Simulation summary

hexagonal La2O3, biaxially strained by -0.75% in the (10-10) plane by HSE06@PBE -> calculated minimum direct band gap 5.821 eV; vs observed: La2O3 (C-form, Ia-3): optical gap = 5.6 eV (film, onset of strong absorption, UV absorption edge)
Na2TaNbO6 in P4/mmm, no. 123 by PBEsol -> calculated minimum direct band gap 2.047 eV
MgAl2N2F2 in F-43m, no. 216 by HSE06@PBE -> calculated minimum direct band gap 2.371 eV
GeWO5 in Pm, no. 6 by PBE0 -> calculated minimum direct band gap 3.344 eV
ScInBi2O6 in R3, no. 146 by r2SCAN0 -> calculated minimum direct band gap 5.436 eV
GaS, sheet by r2SCAN+rVV10 -> calculated minimum direct band gap 3.290 eV
BiAsSe2Te, ultrathin sheet by TPSS -> calculated minimum direct band gap 1.170 eV
HfZr3O8 in P-4m2, no. 115, biaxially strained by -2.4% in the (001) plane, cell otherwise fixed by PBE -> calculated minimum direct band gap 4.308 eV